Simulation summary

Crystal, Space group, System, Theory, Volume [Å^3/atom]
trigonal ZrTiSnS6, No. 156, -2% uniaxial strain along [11-20], r2SCAN+D3(BJ), 21.4